{"compound": "3C-SiC", "space_group": "F4̄3m", "system": "Na_{Si} defect, charge q = 0, 2S = 3", "method": "HSE06 (partly with r²SCAN force constants) + T-matrix and Boltzmann transport", "remark": "the same calculation in r2SCAN missed its lab check; leaves out scattering by the defect's spin or reorientation; may not be converged in the phonon mesh; the change in the bonds probably reaches beyond the atoms calculated; from a small supercell, whose images affect the defect strongly", "phonon thermal conductivity at 300 K and a defect density of 1 × 10¹⁷ cm⁻³ [W/m-K]": 538, "κ_lat(300 K) at a defect concentration of 1×10¹⁸ cm⁻³ [W/m-K]": 516, "κ_L at 300 K with 1 × 10¹⁹ defects/cm³ [W/m-K]": 414, "phonon thermal conductivity at 300 K and a defect density of 1 × 10²⁰ cm⁻³ [W/m-K]": 224}
{"compound": "β-Si₃N₄", "system": "Alᵢ defect, q = +3, n_def = 1 × 10²⁰ cm⁻³, no scattering by free carriers", "method": "r²SCAN + T-matrix and Boltzmann transport", "remark": "this method missed its lab check on dopants that give free carriers; the defect's scattering is probably a little low; this method makes the pure crystal's conductivity far too high", "lattice thermal conductivity perpendicular to the c axis at 300 K [W/m-K]": 84.8, "κ_ph(300 K) along c [W/m-K]": 175}
{"compound": "c-BN", "system": "Oᵢ defect, 1 × 10²⁰ cm⁻³ defects in the +1 charge state, 1 unpaired electron each, excluding scattering by free carriers", "method": "PBEsol (partly with r²SCAN force constants) + T-matrix and Boltzmann transport", "remark": "the same calculation in r2SCAN missed its lab check on dopants that give free carriers; the defect's scattering is probably a little low; leaves out scattering by the defect's spin or reorientation; from a small supercell, whose images affect the defect strongly", "lattice thermal conductivity κ_L at 300 K for a boundary mean free path of 20 nm [W/m-K]": 57.6, "lattice thermal conductivity κ_L at 300 K for a boundary mean free path of 100 nm [W/m-K]": 141, "lattice thermal conductivity κ_L at 300 K for a boundary mean free path of 1000 nm [W/m-K]": 270}
{"compound": "zinc-blende GaAs", "space_group": "F-43m", "system": "Bi on As's site, neutral, 1e20 defects/cm³", "method": "HSE06 (partly with r²SCAN force constants) + T-matrix and Boltzmann transport", "remark": "the same calculation in r2SCAN missed its lab check", "lattice thermal conductivity κ_L at 300 K for a boundary mean free path of 20 nm [W/m-K]": 5.85, "lattice thermal conductivity κ_L at 300 K for a boundary mean free path of 100 nm [W/m-K]": 11.2, "lattice thermal conductivity κ_L at 300 K for a boundary mean free path of 1000 nm [W/m-K]": 18.2}
{"compound": "zinc indium gallium oxide (ZnInGaO₄)", "space_group": "R3m", "system": "Au_{Zn} defect, modeled as ordered, 1 x 10^20 defects per cm^3 of charge +1, ignoring phonon scattering by free carriers, mean over all directions", "method": "r²SCAN + T-matrix and Boltzmann transport", "remark": "this method missed its lab check on dopants that give free carriers; the defect's scattering is probably a little low; the real, disordered material conducts heat much less well", "κ_lat at 300 K with the defect modeled as a pure force-constant perturbation [W/m-K]": 20.6}
{"compound": "zinc-blende BP", "space_group": "F-43m", "system": "Co on B's site, charge +1, 1 unpaired electron, no free-carrier scattering", "method": "r²SCAN + T-matrix and Boltzmann transport", "remark": "this method missed its lab check on dopants that give free carriers; leaves out scattering by the defect's spin or reorientation; rough, as it's largely extrapolated to long waves; rough, as its spin state depends on the k-points", "k_L (300 K, defect conc. 1e21 cm⁻³) [W/m-K]": 27.2}
{"compound": "monoclinic Ga₂O₃", "system": "P_{O} defect, 3-fold O site (bonded to 2 tetrahedral Ga), q = +1, off-site P, without phonon–carrier scattering, defect density 1e20 cm⁻³, orientational average", "method": "r²SCAN + T-matrix and Boltzmann transport", "remark": "this method missed its lab check on dopants that give free carriers; the defect's scattering is probably a little low", "κ_lat at 300 K with the defect modeled as a pure force-constant perturbation [W/m-K]": 14.9}
{"compound": "Si", "system": "H_{Si} defect, q = +1, H relaxed off-site to a vacancy–interstitial-like geometry, no electron–phonon scattering, defect density 1e20 cm⁻³", "method": "r²SCAN + T-matrix and Boltzmann transport", "remark": "this method missed its lab check on dopants that give free carriers; rough, as an atom is too loosely held to be harmonic", "lattice thermal conductivity κ_L at 300 K for a boundary mean free path of 20 nm [W/m-K]": 12.2, "lattice thermal conductivity κ_L at 300 K for a boundary mean free path of 100 nm [W/m-K]": 20.5, "lattice thermal conductivity κ_L at 300 K for a boundary mean free path of 1000 nm [W/m-K]": 26.9}
{"compound": "wurtzite AlN", "space_group": "P63mc", "system": "V on Al's site, neutral, 2 unpaired electrons, 1e20 defects/cm³, averaged over directions", "method": "HSE06 (partly with r²SCAN force constants) + T-matrix and Boltzmann transport", "remark": "the same calculation in r2SCAN missed its lab check; leaves out scattering by the defect's spin or reorientation", "lattice thermal conductivity κ_L at 300 K for a boundary mean free path of 20 nm [W/m-K]": 31.2, "lattice thermal conductivity κ_L at 300 K for a boundary mean free path of 100 nm [W/m-K]": 68.8, "lattice thermal conductivity κ_L at 300 K for a boundary mean free path of 1000 nm [W/m-K]": 121}
{"compound": "bixbyite In₂O₃", "system": "Cl_{O} defect, q = +1, no scattering by free electrons or holes", "method": "PBEsol (partly with r²SCAN force constants) + T-matrix and Boltzmann transport", "remark": "the same calculation in r2SCAN missed its lab check on dopants that give free carriers; the defect's scattering is probably a little low", "phonon thermal conductivity at 300 K and a defect density of 1 × 10¹⁷ cm⁻³ [W/m-K]": 12.8, "κ_lat(300 K) at a defect concentration of 1×10¹⁸ cm⁻³ [W/m-K]": 12.8, "κ_L at 300 K with 1 × 10¹⁹ defects/cm³ [W/m-K]": 12.6, "phonon thermal conductivity at 300 K and a defect density of 1 × 10²⁰ cm⁻³ [W/m-K]": 11.5, "k_L (300 K, defect conc. 1e21 cm⁻³) [W/m-K]": 7.87}
{"compound": "B3 AlP", "system": "P vacancy, q = +3, n_def = 1 × 10²⁰ cm⁻³, no scattering by free carriers", "method": "PBEsol (partly with r²SCAN force constants) + T-matrix and Boltzmann transport", "remark": "the same calculation in r2SCAN missed its lab check on dopants that give free carriers; the defect's scattering is probably a little low; a lower structure may have been missed; this charge state may not be the stable one", "lattice thermal conductivity κ_L at 300 K for a boundary mean free path of 20 nm [W/m-K]": 7.70, "lattice thermal conductivity κ_L at 300 K for a boundary mean free path of 100 nm [W/m-K]": 13.2, "lattice thermal conductivity κ_L at 300 K for a boundary mean free path of 1000 nm [W/m-K]": 20.4}
{"compound": "diamond (C)", "system": "Siᵢ defect, q = -1, 1 unpaired spin, without phonon-carrier scattering", "method": "r²SCAN + T-matrix and Boltzmann transport", "remark": "this method missed its lab check on dopants that give free carriers; leaves out scattering by the defect's spin or reorientation", "phonon thermal conductivity at 300 K and a defect density of 1 × 10¹⁷ cm⁻³ [W/m-K]": 2320, "κ_lat(300 K) at a defect concentration of 1×10¹⁸ cm⁻³ [W/m-K]": 2150, "κ_L at 300 K with 1 × 10¹⁹ defects/cm³ [W/m-K]": 1420, "phonon thermal conductivity at 300 K and a defect density of 1 × 10²⁰ cm⁻³ [W/m-K]": 557}
{"compound": "zinc-blende Ge₀.₅Si₀.₅", "system": "Hf_{Si} defect, ordered structure, neutral charge state", "method": "PBEsol (partly with r²SCAN force constants) + T-matrix and Boltzmann transport", "remark": "the same calculation in r2SCAN missed its lab check; from a small supercell, whose images affect the defect strongly; the real, disordered material conducts heat much less well", "phonon thermal conductivity at 300 K and a defect density of 1 × 10¹⁷ cm⁻³ [W/m-K]": 107, "κ_lat(300 K) at a defect concentration of 1×10¹⁸ cm⁻³ [W/m-K]": 94.3, "κ_L at 300 K with 1 × 10¹⁹ defects/cm³ [W/m-K]": 61.4, "phonon thermal conductivity at 300 K and a defect density of 1 × 10²⁰ cm⁻³ [W/m-K]": 27.8}
{"compound": "gallium nitride (GaN)", "system": "Si_{Ga} defect, q = +1, without phonon-carrier scattering, orientational average", "method": "r²SCAN + T-matrix and Boltzmann transport", "remark": "this method missed its lab check on dopants that give free carriers; the defect's scattering is probably a little low", "phonon thermal conductivity at 300 K and a defect density of 1 × 10¹⁷ cm⁻³ [W/m-K]": 240, "κ_lat(300 K) at a defect concentration of 1×10¹⁸ cm⁻³ [W/m-K]": 238, "κ_L at 300 K with 1 × 10¹⁹ defects/cm³ [W/m-K]": 222, "phonon thermal conductivity at 300 K and a defect density of 1 × 10²⁰ cm⁻³ [W/m-K]": 162, "k_L (300 K, defect conc. 1e21 cm⁻³) [W/m-K]": 78.5}